According to r²SCAN+rVV10, a slab model of the monoclinic ZrO₂ (001) surface (P21/c, free-standing, 6 cation layers) (p(2×1), clean surfaces, 1 Sr on Zr sites plus 1 O vacancy per 54 Å², dopants one cation layer below the surface) (remark: not checked against measurements) has a mean effective coordination number of Sr of 6.4, a mean bond length of Sr of 2.465 Å, a mean Bader charge of Sr of 1.59 e, a shortest distance from Sr to O vacancy of 1.91 Å and a mean change in the bond vectors far from the dopants of 0.01 Å.

At the r²SCAN+rVV10 level, a free-standing (010) film of 6 cation layers cut from polar orthorhombic (Pca21) Hf0.5Zr0.5O2 (polar axis c, Hf and Zr in alternate planes, 2×1 cell, bare, doped with 1 Sr for Hf and 1 O vacancy per 53 Å² cell, dopants in the second cation layer) (remark: not checked against measurements) shows a mean effective coordination number of Sr of 7.2, a mean bond length of Sr of 2.498 Å, a mean Bader charge of Sr of 1.60 e, a shortest distance from Sr to O vacancy of 2.07 Å and a mean change in the bond vectors far from the dopants of 0.11 Å.